First-principles data

When C36H22Br3N10 (P-1) (at a pressure of 0.5 GPa) is calculated with HSE06+D3(BJ) (remark: doubtful: the run may have ended in a false, metastable or unconverged electronic or spin state), the computed electronic band gap is 0.00 eV.